{"compound": "MgAlON", "space_group": "Pca21", "method": "DFT (r2SCAN)", "highest phonon frequency [cm-1]": 879, "highest longitudinal phonon frequency at gamma [cm-1]": 879, "mean phonon frequency [cm-1]": 466, "Debye temperature of the mean phonon frequency [K]": 895, "widest phonon gap [cm-1]": 8, "zero point energy [meV/atom]": 86.7}
{"compound": "Hg2GeSiP4", "space_group": "I-4", "method": "DFT (r2SCAN)", "highest phonon frequency [cm-1]": 472, "highest longitudinal phonon frequency at gamma [cm-1]": 472, "mean phonon frequency [cm-1]": 232, "Debye temperature of the mean phonon frequency [K]": 445, "widest phonon gap [cm-1]": 61, "zero point energy [meV/atom]": 43.2}
{"compound": "Ag2CdZn3Ga2S8", "space_group": "P1", "method": "DFT (r2SCAN)", "highest phonon frequency [cm-1]": 381, "highest longitudinal phonon frequency at gamma [cm-1]": 381, "mean phonon frequency [cm-1]": 198, "Debye temperature of the mean phonon frequency [K]": 380, "widest phonon gap [cm-1]": 43, "zero point energy [meV/atom]": 36.9}
{"compound": "orthorhombic LiGaCl3", "space_group": "#62", "method": "DFT (r2SCAN)", "highest phonon frequency [cm-1]": 372, "mean phonon frequency [cm-1]": 172, "Debye temperature of the mean phonon frequency [K]": 330, "widest phonon gap [cm-1]": 9, "zero point energy [meV/atom]": 32.0, "isochoric specific heat at 298 K [J/(g K)]": 0.635}
{"compound": "triclinic ZnAl2Te2Se2", "space_group": "#1", "method": "r2SCAN+rVV10", "highest phonon frequency [cm-1]": 375, "highest longitudinal phonon frequency at gamma [cm-1]": 375, "mean phonon frequency [cm-1]": 178, "Debye temperature of the mean phonon frequency [K]": 341, "widest phonon gap [cm-1]": 77, "zero point energy [meV/atom]": 33.1}
{"compound": "MgPt3O6", "space_group": "Cmmm", "method": "DFT (r2SCAN)", "highest phonon frequency [cm-1]": 777, "mean phonon frequency [cm-1]": 401, "Debye temperature of the mean phonon frequency [K]": 770, "widest phonon gap [cm-1]": 0, "zero point energy [meV/atom]": 74.6, "isochoric specific heat at 298 K [J/(g K)]": 0.254}
{"compound": "monoclinic LiFeGe2O6", "space_group": "#15", "method": "r2SCAN+U", "highest phonon frequency [cm-1]": 897, "highest longitudinal phonon frequency at gamma [cm-1]": 895, "mean phonon frequency [cm-1]": 400, "Debye temperature of the mean phonon frequency [K]": 768, "widest phonon gap [cm-1]": 86, "zero point energy [meV/atom]": 74.4}
{"compound": "rhombohedral Sn2TeAt2", "space_group": "#166", "method": "r2SCAN+rVV10", "highest phonon frequency [cm-1]": 139, "highest longitudinal phonon frequency at gamma [cm-1]": 137, "mean phonon frequency [cm-1]": 68, "Debye temperature of the mean phonon frequency [K]": 130, "widest phonon gap [cm-1]": 0, "zero point energy [meV/atom]": 12.6}
{"compound": "Cu2CdSnTeSe3", "space_group": "Cm", "method": "r2SCAN+rVV10", "remark": "may be too low, without LO-TO splitting", "highest phonon frequency [cm-1]": 232}
{"compound": "tetragonal MgFe3Cr8O16", "space_group": "#115", "method": "r2SCAN+U", "highest phonon frequency [cm-1]": 695, "highest longitudinal phonon frequency at gamma [cm-1]": 691, "mean phonon frequency [cm-1]": 401, "Debye temperature of the mean phonon frequency [K]": 770, "widest phonon gap [cm-1]": 9, "zero point energy [meV/atom]": 74.6}
{"compound": "tetragonal Mg4MnTe4S", "space_group": "#82", "method": "r2SCAN+rVV10", "highest phonon frequency [cm-1]": 344, "highest longitudinal phonon frequency at gamma [cm-1]": 342, "mean phonon frequency [cm-1]": 170, "Debye temperature of the mean phonon frequency [K]": 326, "widest phonon gap [cm-1]": 31, "zero point energy [meV/atom]": 31.6}
{"compound": "monoclinic Cu3In2(PO4)4", "space_group": "#14", "method": "DFT (r2SCAN)", "highest phonon frequency [cm-1]": 1195, "highest longitudinal phonon frequency at gamma [cm-1]": 1195, "mean phonon frequency [cm-1]": 469, "Debye temperature of the mean phonon frequency [K]": 899, "widest phonon gap [cm-1]": 212, "zero point energy [meV/atom]": 87.1}
{"compound": "anti-CdCl2-type Cs2O", "space_group": "R-3m", "method": "r2SCAN+rVV10", "highest phonon frequency [cm-1]": 340, "highest longitudinal phonon frequency at gamma [cm-1]": 340, "mean phonon frequency [cm-1]": 112, "Debye temperature of the mean phonon frequency [K]": 215, "widest phonon gap [cm-1]": 35, "zero point energy [meV/atom]": 20.9}
{"compound": "rhombohedral ordered ZnSe0.25S0.75", "space_group": "#160", "method": "DFT (r2SCAN)", "highest phonon frequency [cm-1]": 338, "highest longitudinal phonon frequency at gamma [cm-1]": 338, "mean phonon frequency [cm-1]": 198, "Debye temperature of the mean phonon frequency [K]": 380, "widest phonon gap [cm-1]": 21, "zero point energy [meV/atom]": 36.8}
{"compound": "orthorhombic NiTi2O5", "space_group": "#63", "method": "r2SCAN+U", "highest phonon frequency [cm-1]": 874, "highest longitudinal phonon frequency at gamma [cm-1]": 873, "mean phonon frequency [cm-1]": 379, "Debye temperature of the mean phonon frequency [K]": 727, "widest phonon gap [cm-1]": 0, "zero point energy [meV/atom]": 70.5}
{"compound": "orthorhombic SrZnZr2N4", "space_group": "#63", "method": "DFT (r2SCAN)", "highest phonon frequency [cm-1]": 778, "highest longitudinal phonon frequency at gamma [cm-1]": 778, "mean phonon frequency [cm-1]": 323, "Debye temperature of the mean phonon frequency [K]": 620, "widest phonon gap [cm-1]": 0, "zero point energy [meV/atom]": 60.1}
{"compound": "hexagonal Sc5Sn3", "space_group": "#193", "method": "DFT (r2SCAN)", "highest phonon frequency [cm-1]": 281, "mean phonon frequency [cm-1]": 160, "Debye temperature of the mean phonon frequency [K]": 306, "widest phonon gap [cm-1]": 8, "zero point energy [meV/atom]": 29.7, "isochoric specific heat at 298 K [J/(g K)]": 0.325}
{"compound": "MgMn2Te4", "space_group": "Fd-3m", "method": "r2SCAN+rVV10", "highest phonon frequency [cm-1]": 252, "mean phonon frequency [cm-1]": 129, "Debye temperature of the mean phonon frequency [K]": 248, "widest phonon gap [cm-1]": 35, "zero point energy [meV/atom]": 24.0, "isochoric specific heat at 298 K [J/(g K)]": 0.260}
{"compound": "Sr2MnTiO6", "space_group": "Fm-3m", "method": "r2SCAN+U", "highest phonon frequency [cm-1]": 818, "mean phonon frequency [cm-1]": 337, "Debye temperature of the mean phonon frequency [K]": 646, "widest phonon gap [cm-1]": 174, "zero point energy [meV/atom]": 62.6, "isochoric specific heat at 298 K [J/(g K)]": 0.525}
{"compound": "rhombohedral ordered Hf0.25Zr0.75S2", "space_group": "#166", "method": "r2SCAN+rVV10", "highest phonon frequency [cm-1]": 349, "highest longitudinal phonon frequency at gamma [cm-1]": 345, "mean phonon frequency [cm-1]": 217, "Debye temperature of the mean phonon frequency [K]": 415, "widest phonon gap [cm-1]": 0, "zero point energy [meV/atom]": 40.3}
{"compound": "rhombohedral Ag6ZnF8", "space_group": "#148", "method": "DFT (r2SCAN)", "highest phonon frequency [cm-1]": 425, "mean phonon frequency [cm-1]": 165, "Debye temperature of the mean phonon frequency [K]": 317, "widest phonon gap [cm-1]": 31, "zero point energy [meV/atom]": 30.8, "isochoric specific heat at 298 K [J/(g K)]": 0.404}
{"compound": "triclinic C12H14N4S2", "space_group": "#2", "method": "r2SCAN+rVV10", "highest phonon frequency [cm-1]": 3201, "mean phonon frequency [cm-1]": 1145, "Debye temperature of the mean phonon frequency [K]": 2197, "widest phonon gap [cm-1]": 1411, "zero point energy [meV/atom]": 213.0, "isochoric specific heat at 298 K [J/(g K)]": 1.02}
{"compound": "monoclinic La2AuAs2O", "space_group": "#12", "method": "DFT (r2SCAN)", "remark": "has imaginary modes; may be too low, without LO-TO splitting", "highest phonon frequency [cm-1]": 391}
{"compound": "perovskite SmRhO3", "method": "DFT (r2SCAN)", "highest phonon frequency [cm-1]": 638, "highest longitudinal phonon frequency at gamma [cm-1]": 638, "mean phonon frequency [cm-1]": 338, "Debye temperature of the mean phonon frequency [K]": 649, "widest phonon gap [cm-1]": 0, "zero point energy [meV/atom]": 62.9}
{"compound": "trigonal Sn2Sb2Se5", "space_group": "#164", "method": "r2SCAN+rVV10", "remark": "may be too low, without LO-TO splitting", "highest phonon frequency [cm-1]": 193}
{"compound": "trigonal Ba5Ta4O15", "space_group": "#164", "method": "DFT (r2SCAN)", "highest phonon frequency [cm-1]": 867, "highest longitudinal phonon frequency at gamma [cm-1]": 867, "mean phonon frequency [cm-1]": 310, "Debye temperature of the mean phonon frequency [K]": 594, "widest phonon gap [cm-1]": 33, "zero point energy [meV/atom]": 57.6}
{"compound": "orthorhombic TlP5", "space_group": "#26", "method": "DFT (r2SCAN)", "highest phonon frequency [cm-1]": 488, "mean phonon frequency [cm-1]": 245, "Debye temperature of the mean phonon frequency [K]": 470, "widest phonon gap [cm-1]": 45, "zero point energy [meV/atom]": 45.6, "isochoric specific heat at 298 K [J/(g K)]": 0.359}
{"compound": "rhombohedral Zr2Ru3Sb2", "space_group": "#160", "method": "DFT (r2SCAN)", "highest phonon frequency [cm-1]": 271, "highest longitudinal phonon frequency at gamma [cm-1]": 271, "mean phonon frequency [cm-1]": 172, "Debye temperature of the mean phonon frequency [K]": 329, "widest phonon gap [cm-1]": 0, "zero point energy [meV/atom]": 31.9}
{"compound": "AgCuCdSnSe4", "space_group": "I-4", "method": "r2SCAN+rVV10", "remark": "may be too low, without LO-TO splitting", "highest phonon frequency [cm-1]": 230}
{"compound": "Sr2Mn(OH)6", "space_group": "P21/c", "method": "r2SCAN+U", "highest phonon frequency [cm-1]": 3745, "highest longitudinal phonon frequency at gamma [cm-1]": 3745, "mean phonon frequency [cm-1]": 824, "Debye temperature of the mean phonon frequency [K]": 1581, "widest phonon gap [cm-1]": 2611, "zero point energy [meV/atom]": 153.2}
{"compound": "trigonal Mg4V2O9", "space_group": "#165", "method": "DFT (r2SCAN)", "highest phonon frequency [cm-1]": 823, "highest longitudinal phonon frequency at gamma [cm-1]": 823, "mean phonon frequency [cm-1]": 405, "Debye temperature of the mean phonon frequency [K]": 777, "widest phonon gap [cm-1]": 0, "zero point energy [meV/atom]": 75.3}
{"compound": "Mg2B24C", "space_group": "P-4n2", "method": "DFT (r2SCAN)", "highest phonon frequency [cm-1]": 1129, "mean phonon frequency [cm-1]": 686, "Debye temperature of the mean phonon frequency [K]": 1317, "widest phonon gap [cm-1]": 72, "zero point energy [meV/atom]": 127.6, "isochoric specific heat at 298 K [J/(g K)]": 0.954}